Compound & Case & Functional & Remark & Result \\
\hline
2H-stacked WS$_2$ (P63/mmc) in which tantalum substitutes for 2% of the tungsten atoms (impurity density 3.7×10²⁰ cm⁻³) & bulk layered crystal, periodic array of neutral dopants, at the undoped r2SCAN+rVV10 lattice, no spin-orbit coupling & r2SCAN on r2SCAN+rVV10 geometries & not checked against measurements & energy of the conduction valley at 0.25 of the way from K to H relative to the band edge (undoped host) 0.169 eV; change on doping in the energy of the conduction valley at 0.25 of the way from K to H relative to the band edge 0.005 eV \\
2H-stacked WS$_2$ (P63/mmc) in which niobium substitutes for 2% of the tungsten atoms (impurity density 3.7×10²⁰ cm⁻³) & bulk layered crystal, periodic array of neutral dopants, at the undoped r2SCAN+rVV10 lattice, no spin-orbit coupling & TASK on r2SCAN+rVV10 geometries & not checked against measurements & energy of the conduction valley at 0.25 of the way from K to H relative to the band edge (undoped host) 0.022 eV; change on doping in the energy of the conduction valley at 0.25 of the way from K to H relative to the band edge 0.012 eV \\
2H-stacked WSe$_2$ (P63/mmc) in which niobium substitutes for 3.12% of the tungsten atoms (impurity density 5.0×10²⁰ cm⁻³) & bulk layered crystal, periodic array of neutral dopants, at the undoped r2SCAN+rVV10 lattice, no spin-orbit coupling & LAK on r2SCAN+rVV10 geometries & not checked against measurements & energy of the conduction valley at 0.25 of the way from K to H relative to the band edge (undoped host) 0.263 eV; change on doping in the energy of the conduction valley at 0.25 of the way from K to H relative to the band edge 0.017 eV; depth of the valence valley at K below the valence band edge (undoped host) 0.223 eV; change on doping in the depth of the valence valley at K below the valence band edge -0.029 eV \\
2H-stacked WS$_2$ (P63/mmc) in which vanadium substitutes for 4.17% of the tungsten atoms (impurity density 7.7×10²⁰ cm⁻³) & bulk layered crystal, periodic array of neutral dopants, at the undoped r2SCAN+rVV10 lattice, no spin-orbit coupling & HSE06 on r2SCAN+rVV10 geometries & not checked against measurements & energy of the conduction valley at 0.25 of the way from K to H relative to the band edge (undoped host) 0.122 eV; change on doping in the energy of the conduction valley at 0.25 of the way from K to H relative to the band edge -0.045 eV \\